First-principles data

We ran DFT-r2SCAN on the (100) facet of SrCu(SeO₃)₂ in No. 15 (O termination above Se, from the bulk band edges) and found that its ionization energy is 6.2 eV.
We ran DFT-HSE06 on the (10-11) facet of Na₃As (trisodium arsenide) in No. 194 (Na termination above 2 Na, from the bulk band edges) and found that its ionization energy is 2.9 eV.
We ran DFT-HSE06 on the (110) facet of zinc blende boron monophosphide (BP termination above BP, from the bulk band edges) and found that its ionization energy is 6.0 eV.
When the (010) surface of Nd7S6Cl9 in P2/c (ending in 2 Cl over 2 Cl and 2 Cl, from the bulk band edges) is calculated with r2SCAN+rVV10 (remark: 4f levels left out), the ionization energy is 6.2 eV.
We ran DFT-HSE06 on the (110) surface of Zn4P6ON12 in I-43m (ending in half a plane of P over 2 N, Zn and P2N3, from the bulk band edges) and found that its ionization energy is 7.8 eV.
We ran DFT-r2SCAN on the (10-14) facet of Ba₃Mn₂IrO₉ in No. 166 (half a layer of O termination above Ba, from the bulk band edges) and found that its ionization energy is 3.7 eV.
We ran DFT-HSE06 on the (010) facet of Cd₄Te₃S in No. 31 (Cd₂Te₂ termination above CdS, from the bulk band edges) and found that its ionization energy is 5.9 eV.
We ran DFT-HSE06 on the (011) facet of CHKN₂ (monopotassium cyanamide) in No. 19 (H termination above NH, from the bulk band edges) and found that its ionization energy is 5.6 eV.
We ran DFT-HSE06 on the (10-11) surface of RhF3 in R-3c (ending in half a plane of Rh over F, from the bulk band edges) and found that its ionization energy is 7.7 eV.
We ran DFT-HSE06 on the (001) surface of BaAu2S2 in I41/amd (ending in half a plane of Au over BaS2, from the bulk band edges) and found that its ionization energy is 5.1 eV.
When the (110) facet of MgSc₂O₄ in No. 227 (half a layer of O termination above half a layer of Sc, half a layer of O and MgScO₂, from the bulk band edges) is calculated with DFT-HSE06, the ionization energy is 7.3 eV.
We ran DFT-r2SCAN on the (001) facet of BiScO₄ in No. 13 (half a layer of O termination above half a layer of O and BiSc, from the bulk band edges) and found that its ionization energy is 7.5 eV.
When the (010) surface of V4OF11 in P1 (ending in 2 F over V2OF, from the bulk band edges) is calculated with r2SCAN+U, the ionization energy is 7.5 eV.
We ran DFT-r2SCAN on the (001) facet of CaCu₂O₃ in No. 59 (Ca termination above O, from the bulk band edges) (remark: The ionisation energy lies outside the usual range, so it may be wrong) and found that its ionization energy is 1.8 eV.
We ran DFT-HSE06 on the (010) facet of La₂Zn₂O₅ in No. 62 (O termination above La, from the bulk band edges) and found that its ionization energy is 3.9 eV.
We ran DFT-r2SCAN on the (100) facet of Ba₂HfO₄ in No. 139 (Ba₂HfO₄ termination above Ba₂HfO₄, from the bulk band edges) and found that its ionization energy is 4.2 eV.